{"formula": "rhombohedral Cd3Sn2S2Te3", "sg": "R3m", "xc": "DFT (PBEsol)", "formation energy [eV/atom]": -0.33}
{"formula": "Ag2WBr6", "sg": "R-3", "xc": "DFT (LDA)", "reflectance at 589 nm [%]": 11.38, "refractive index at 589 nm": 1.889, "extinction coefficient at 589 nm": 0.424, "refractive index at 193 nm": 2.336, "extinction coefficient at 193 nm": 1.488}
{"formula": "TiIrCo4", "sg": "F-43m", "case": "+1.2% uniaxial strain along [001]", "xc": "MS-B86bl", "remark": "doubtful", "theoretical band gap [eV]": 0.00}
{"formula": "rhombohedral AgCu3Al3", "sg": "R3m", "xc": "DFT (LDA)", "density of states within about 0.2 eV of the Fermi level [states/eV per atom]": 0.334}
{"formula": "fluorite-type purple gold", "case": "+2% biaxial strain in (111), no Poisson relaxation", "xc": "SCAN", "density of states within about 0.2 eV of the Fermi level [states/eV per atom]": 0.299, "mean Fermi velocity [10⁵ m/s]": 11.10, "energy relative to the unstrained cell [meV/atom]": 12.01, "mean in-plane stress, positive in tension [GPa]": 5.292}
{"formula": "rhombohedral Sc4AgNi2Zn", "sg": "R-3m", "xc": "DFT (r2SCAN)", "volume [Å³/atom]": 17.4}
{"formula": "trigonal V2CoNi2Si4", "sg": "P3m1", "xc": "PET-OMat-S (machine-learned potential)", "bulk modulus [GPa]": 156}
{"formula": "cubic BaSrScHfO6", "sg": "F-43m", "xc": "hybrid DFT (HSE06)", "Poisson's ratio (Hill average)": 0.266, "longitudinal speed of sound in a polycrystal [km/s]": 6.354, "transverse speed of sound in a polycrystal [km/s]": 3.586, "elastic Debye temperature [K]": 489.7}